[r2SCAN+D4] triclinic AuSeO3 (P-1, triclinic): mean atomic volume = 15.6 A^3/atom
[r²SCAN] AuInSe2 (I-42m): mean atomic volume = 28.9 A^3/atom
[r²SCAN] Th4Pd15Tl (P4/mmm): mean atomic volume = 18.1 A^3/atom
[r²SCAN] tetragonal NbCuAl2 (P4/mmm, tetragonal): mean atomic volume = 14.8 A^3/atom